Computed values

When a surface Mo atom (bonded to 10 Mo, and to 3 C of the adsorbate; 0.1 Å above the adsorbate-free surface's top heavy atom) beside intact adsorbed pyridine on clean Mo(110) (θ = 0.89 nm⁻²) is calculated with r2SCAN ΔSCF on r2SCAN+rVV10 geometries (remark: its lab check passed, but had no case like this), the core-level Mo 3d5/2 binding energy (from the Fermi level, calibrated to one measured line) is 227.77 eV, the core-level Mo 3d5/2 binding-energy shift (relative to the substrate's own line) is -0.12 eV, the initial-state part of the Mo 3d5/2 shift (relative to the substrate's own line) is -0.04 eV and the final-state (screening) part of the Mo 3d5/2 shift (relative to the substrate's own line) is -0.08 eV.